First-principles data

Calculations on the band of the Hf-Cl stretch of Cl bonded to Hf (mixed with the torsion of OH bonded to Si; one mode per cell) at the reacting site before the step O-H* + O-HfCl3* → (O)2HfCl2* + HCl (earlier: HfCl4 binds at O-H and loses Cl as HCl) on a-SiO₂ (4.1 OH/nm²) (1.5 nm² cell) with rev-vdW-DF2 (remark: not checked against measurements; one small patch, and a learned potential made the glass; less sure, as it couples to atoms that were held) yield an I_IR per cell (E ⊥ surface) of 19 km/mol.
With HSE06, we obtain for the complex formed by a Si antisite on the N site and the N vacancy (Si(N)–V(N)) in beta-trisilicon tetranitride [P6₃/m] (charge +1, spin 1/2, on the N site with 3 Si at a mean 1.73 Å and the N site with 3 Si at a mean 1.74 Å, about C1 symmetry, nucleus: Si with 4 N at 1.72 to 1.74 Å, 5.93 Å from the atom with the most spin) (remark: the isotropic part lacks core polarization) a ²⁹Si HFC A_xx (principal value of smallest magnitude) of -20.2 MHz, a ²⁹Si A-tensor principal component of second-largest magnitude of -20.3 MHz and a ²⁹Si principal hyperfine coupling constant of largest magnitude of -26.0 MHz.